r2SCAN on HSE06 geometries gives the Mn–Mg complex (Mn(Ga)–Mg(Ga)) in wurtzite GaN (charge 0, spin 3/2, about Cs symmetry, nucleus: Ga with 4 N at 1.94 to 1.95 Å, 3.22 Å from the atom with the most spin, mean of 2 alike) a ⁶⁹Ga quadrupolar coupling constant CQ of 4.96 MHz and a Voronoi spin population of the atom of 0.014 electrons.